Simulation summary

1. monoclinic Hf0.5Zr0.5O2, space group P21/c, with Sr on 6.25% and W on 6.25% of cation sites, stress-free, Hf14Zr14Sr2W2O64 SQS supercell, one configuration: r2SCAN+rVV10 mean Born effective charge on Sr atoms 2.64 e, mean Born effective charge on Hf atoms 5.21 e, mean Born effective charge on Zr atoms 5.31 e, mean Born effective charge on W atoms 6.84 e, mean Born effective charge on O atoms -2.60 e